DFT results

Task: estimate the transition-state theory on rev-vdW-DF2//r2SCAN+rVV10 result for the reaction Si2H6(g) → SiH3* + SiH3* (dissociative adsorption) at the two atoms of one dimer (bare Si and bare Si) on H-terminated Si₀.₂₅Ge₀.₇₅(001)-(2×1) apart from the reaction site (2.51 nm² surface cell) (remark: r2SCAN+rVV10 missed its lab check on barriers; one random arrangement of the alloy).
Answer: lg(r/s⁻¹) per free surface site, gas → TS, 1 Torr, 300 °C 0.1, lg(r/s⁻¹) per free surface site, gas → TS, 1 Torr, 400 °C 0.3, lg(r/s⁻¹) per free surface site, gas → TS, 1 Torr, 500 °C 0.5, log₁₀ of the first-order rate constant for reaction from the adsorbed state, in s⁻¹, at 300 °C 8.0, log₁₀ of the first-order rate constant for reaction from the adsorbed state, in s⁻¹, at 400 °C 8.6 and log₁₀ of the first-order rate constant for reaction from the adsorbed state, in s⁻¹, at 500 °C 9.1

Task: estimate the harmonic transition-state theory on rev-vdW-DF2 result for the reaction Mo(NH)Cl3* → Mo(HCl)NCl2* on Mo/N-terminated β-Mo2N(001) (remark: this method missed its lab check on barriers; a bond is so stretched that an adsorbate may be little more than its pieces; no saddle was found on the path).
Answer: base-10 logarithm of the reverse reaction rate constant in s⁻¹ at 300 °C 12.6

Task: estimate the B2GP-PLYP-D3(BJ)//ωB97X-D3(BJ) result for the unimolecular decomposition of TeHCl(g) to TeH(g) and Cl(g) (remark: not checked against measurements).
Answer: dissociation energy at 0 K 2.40 eV

Task: estimate the ωB97M-V//ωB97X-D3(BJ) result for the homogeneous gas-phase silylation step BCl₃ + Si₂H₆ → BCl₂SiH₃ + SiH₃Cl (remark: not checked against measurements).
Answer: enthalpy of the singlet transition state relative to the separated reactants at 298 K 149.0 kJ/mol

Q: What does r2SCAN meta-GGA give for B migration by the interstitial mechanism in Ir (space group Fm-3m) (at the highest saddle for diffusion in three dimensions, B next to 4 Ir)?
A: The ħω of B (softer of two modes perpendicular to the path, fixed host) is 103 meV and the higher vibrational energy ħω of B perpendicular to the migration path (host atoms fixed) is 104 meV.

Q: What does r2SCAN + Boltzmann transport with a constant mean free path give for LaOs₂B₂ (lanthanum osmium boride) (space group Fddd, orthorhombic) (structure optimized with r2SCAN, axes chosen so that c > b > a) (remark: this method missed its lab check; the mean Hall coefficient's sign depends on the scattering that is assumed; the bands' parts of the mean Hall coefficient nearly cancel, so unequal scattering could change even its sign; so anisotropic that a polycrystal's value can lie far from the mean)?
A: The ordinary Hall coefficient R0 at 295 K in a weak field parallel to a (negative for electron-like carriers) is -1.31 ×10⁻¹⁰ m³/C, the ordinary low-field Hall coefficient RH for B ∥ b at 295 K (negative for electrons) is 1.19 ×10⁻¹⁰ m³/C, the low-field ordinary Hall coefficient RH at 295 K for B ∥ c is 3.27 ×10⁻¹⁰ m³/C and the directionally averaged low-field Hall coefficient R0 at T = 295 K is 1.05 ×10⁻¹⁰ m³/C.

Q: What does r2SCAN+rVV10 give for cubic zinc-blende GaN with 33.3% of the cations substituted by Y (no applied stress, one SQS realization with cell contents Ga₃₂Y₁₆N₄₈)?
A: The mean atomic charge of Ga from Bader analysis is 1.60 e, the mean atomic charge of Y from Bader analysis is 1.96 e and the mean atomic charge of N from Bader analysis is -1.72 e.

Task: estimate the transition-state theory on r2SCAN+rVV10 (no better than guessing on published processes) result for the initial uptake of tricarbonyl(2,3-dimethylbutadiene)ruthenium after the inhibitor bis(dimethylamino)dimethylsilane (100 Pa; a layer with a one-molecule gap in each cell wherever it stays) on pristine Ru(0001) compared with an amorphous Si₃N₄ surface carrying 4.3 NH₂ and 4.3 NH groups per nm² (precursor partial pressure 10 Pa) (remark: this method missed its lab check on sticking probabilities; first steps on ideal surfaces, not a film's selectivity; one patch of a glass that a learned potential made; the slab has a lower form; this approach missed its lab check on selectivity; uptake on Ru(0001) may be too high).
Answer: orders of magnitude by which uptake on Ru(0001) is faster than on Si₃N₄ at 150 °C 17.0, orders of magnitude by which uptake on Ru(0001) is faster than on Si₃N₄ at 250 °C 14.6 and orders of magnitude by which uptake on Ru(0001) is faster than on Si₃N₄ at 350 °C 12.9